Compound, Symmetry, Case, Method, Calculated band gap [eV]
K2Al2IBr5, P1, on the lattice of K2In2IBr5, GW (G0W0 from HSE06), 3.20